DFT results

PBE run on B2 TiRu (space group Pm-3m), -0.8% biaxial strain in the (001) plane finished: density = 8.565 g/cm³, mean distance to the nearest neighbour = 2.657 Å, shortest distance from Ti to its first shell of neighbours = 2.657 Å, longest distance from Ti to its first shell of neighbours = 2.657 Å, strain normal to the (001) plane = 0.465 %